Task: estimate the r2SCAN+rVV10 result for Cs3NdSm2Te6 [No. 12].
Answer: electron effective mass mn* (density of states) 1.2 mₑ, effective density of states in the conduction band at 300 K 3.3e+19 cm^-3, ΔE to next CB 0.27 eV, valence-band hole effective mass 0.54 mₑ, valence band DOS mass 1.1 mₑ and effective density of states in the valence band at 300 K 2.9e+19 cm^-3

Task: estimate the r2SCAN meta-GGA result for Cm2H4Te [R-3m].
Answer: conduction-band effective mass 1.60 mₑ

Q: What does r2SCAN meta-GGA give for Pd4AgAu3 [No. 10]?
A: The unscreened intraband plasma energy is 5.37 eV, the minimum unscreened plasma energy over polarizations is 5.06 eV, the lowest-energy plasmon is 23.24 eV, the plasmonic FOM (−Re ε/Im ε) at 633 nm is 0.52, the solar absorptivity of the opaque material is 33 % and the luminous transmittance of a 10 nm thick film is 27 %.

Q: What does r2SCAN+rVV10 shifted to the HSE06 gap give for TlHgIBr2 [No. 11]?
A: The direct-transition absorption onset at α = 1 × 10⁴ cm⁻¹ is 3.11 eV, the computed E_onset − Eg is 0.19 eV, the direct-transition absorption onset at α = 10 × 10⁴ cm⁻¹ is 3.47 eV, the linear absorption coefficient (direct transitions, 589 nm) is 0.00 per μm and the η_max of an ideal 0.5 μm thick solar cell (direct transitions only) is 3.2 %.

Task: estimate the r2SCAN meta-GGA result for Ti3W2O12 [Pbcn].
Answer: zz component of the W electric-field-gradient tensor in its principal axis system 5.06 ×10²¹ V/m² and W quadrupolar asymmetry parameter ηQ 0.33

Task: estimate the r2SCAN meta-GGA result for LiVCoGa [No. 216].
Answer: formation enthalpy -0.23 eV per atom

Task: estimate the r2SCAN meta-GGA result for ScZrZnIn [No. 47].
Answer: mean net atomic charge of Sc from Bader analysis 1.33 e, mean net atomic charge of Zr from Bader analysis 0.86 e, mean net atomic charge of Zn from Bader analysis -0.98 e and mean net atomic charge of In from Bader analysis -1.21 e

Task: estimate the r2SCAN+U+rVV10 result for AgVBr4 [No. 15].
Answer: dNN(V–Br) 2.52 Å and dNN(Ag–Br) 2.72 Å

Q: What does r2SCAN meta-GGA give for ZrFe4Al8 [No. 139]?
A: The zirconium 4d occupation number per atom is 3.2, the EF-referenced center of mass of the occupied Zr 4d partial DOS is -2.28 eV, the iron 3d occupation number per atom is 7.0, the EF-referenced center of mass of the occupied Fe 3d partial DOS is -2.30 eV, the aluminum 3p occupation number per atom is 2.3 and the EF-referenced center of mass of the occupied Al 3p partial DOS is -3.98 eV.

Q: What does r2SCAN meta-GGA give for ScTaNbO6 [No. 102]?
A: The oxygen 2p occupation number per atom is 4.9 and the occupied O 2p band centre relative to the VBM is -5.45 eV.

Task: estimate the r2SCAN meta-GGA result for Ti2S3 [No. 12].
Answer: bulk modulus 78.7 GPa

Q: What does r2SCAN meta-GGA give for HfZr2N [No. 71]?
A: The mean net atomic charge of Hf from Bader analysis is 0.30 e, the mean net atomic charge of Zr from Bader analysis is 0.90 e and the mean net atomic charge of N from Bader analysis is -2.10 e.